First-principles data

compound, symmetry, case, theory, remark, lattice thermal conductivity κ_L at 200 K [W/(m K)], lattice thermal conductivity κ_L at 400 K [W/(m K)], lattice thermal conductivity κ_L at 600 K [W/(m K)]
wurtzite GaN, P63mc, "Cr on Ga's site, charge +1, 2 unpaired electrons, no free-carrier scattering, 1e20 defects/cm³, averaged over directions", r2SCAN + T-matrix and Boltzmann transport, this method missed its lab check on dopants that give free carriers; the defect's scattering is probably a little low; leaves out scattering by the defect's spin or reorientation; the change in the bonds probably reaches beyond the atoms calculated, 308, 138, 90.4
4H-carborundum, P63mc, "Au incorporated on the Si sublattice, 4H polytype, 1×10²⁰ cm⁻³ neutral defects on hexagonal Si sites, 3 unpaired electrons each, orientational average", HSE06 (partly with r2SCAN force constants) + T-matrix and Boltzmann transport, "the same calculation in r2SCAN missed its lab check; leaves out scattering by the defect's spin or reorientation; from a small supercell, whose images affect the defect strongly", 181, 118, 88.6